Calculated properties

* TaPt2Si3, (010) slab, slab thickness of about 9 Å, surface indexed in the ordered cell: hybrid DFT (HSE06) mean density of states in a window of roughly ±0.2 eV centred on EF 0.293 states/eV per atom
* ScPt, (110) slab, approx. thickness 14 Å, Pd instead of the outermost Pt: DFT (r2SCAN) mean density of states in a window of roughly ±0.2 eV centred on EF 0.562 states/eV per atom